DFT results

## lutetium monosilicide (space group Cmcm)
HISS results
volume: 19.9 Å³/atom